Simulation summary

r²SCAN predicts that Ca₃Ni₄Ga₄ [No. 217] has a rigidity modulus of 41 GPa and a Young modulus of 107 GPa. r²SCAN predicts that CsAu₃Ga₂ [No. 62] has a rigidity modulus of 21 GPa and a Young modulus of 56 GPa. r²SCAN gives Zr₂B [No. 166] a rigidity modulus of 65 GPa and a Young modulus of 166 GPa. r²SCAN predicts that ScAl2 [I41/amd] has a rigidity modulus of 56 GPa and a Young modulus of 137 GPa. r²SCAN gives Ni4GaGe3 [Pmc21] a rigidity modulus of 70 GPa and a Young modulus of 181 GPa. r²SCAN gives Al₂V₄O₉ [No. 165] a rigidity modulus of 105 GPa and a Young modulus of 272 GPa. r²SCAN+rVV10 gives dysprosium chloride [No. 12] a rigidity modulus of 6 GPa and a Young modulus of 16 GPa. r²SCAN predicts that SrAl(BO3)F2 [P-62c] has a rigidity modulus of 44 GPa and a Young modulus of 113 GPa.